Computed values

Formula & Space group & Case & Method & Density of states within about 0.2 eV of the Fermi level [states/eV per atom] \\
\hline
CuIr3Pd2 & #164 & at 3 GPa & TPSS & 1.332 \\